Computed values

Q: What does DFT (r2SCAN) give for Fr2PdF5 (space group P4/mmm, #123) (-0.5% (001) biaxial strain)?
A: The strain normal to the (001) plane is 0.165 %.

Task: estimate the DFT (PBEsol) result for MgMnZn2N (space group P4/mmm) (on the lattice of MgMnNi2N).
Answer: density of states within about 0.2 eV of the Fermi level 0.498 states/eV per atom, spin polarisation near the Fermi level -4.06 %, largest spin moment on one atom 1.582 μB, magnetocrystalline anisotropy (positive for an easy axis) -0.019 meV/atom, magnetocrystalline anisotropy per volume (positive for an easy axis) -0.285 MJ/m³ and orbital moment of the most magnetic element 0.022 μB

Q: What does BEEF-vdW give for Fe2AuNi4 (space group Imm2)?
A: The density of states within about 0.2 eV of the Fermi level is 1.024 states/eV per atom, the spin polarisation near the Fermi level is -69.65 % and the largest spin moment on one atom is 2.703 μB.

Q: What does hybrid DFT (HSE06) give for spinel CuCr2Te4 (up-up-down-down spin configuration)?
A: The theoretical band gap is 0.00 eV.